DFT results

At the transition-state theory on RPBE//r²SCAN+rVV10 level, the reaction O-InMe2* + H2O → O-InMe(OH)* + CH4 (co-reactant's ligand exchange; following O-H* + InMe3 → O-InMe2* + CH4; the grafted In is bonded to one O and one OH of the surface) on hydroxylated wurtzite ZnO(0001) with 5.6×10¹⁴ cm⁻² bridging OH groups (1.08 nm² slab cell) (remark: r2SCAN+rVV10 missed its lab check on barriers; the polar slab has an unscreened field) shows a log10 of the surface reaction rate constant in s⁻¹, starting from the adsorbed state, at 400 °C of 5.2.
According to HSE06, a selenium-on-oxygen substitution in baddeleyite (ZrO₂) (substitutional on Wyckoff letter e (multiplicity 4), CN(Zr) = 3, CN(O) = 1, overall mean neighbour distance 2.21 Å) (remark: an unsure finite-size correction; the host's gap may be too narrow) has a transition level ε(6+/4+) measured from the VBM of 1.02 eV and a transition level ε(6+/4+) measured down from the CBM of 4.24 eV.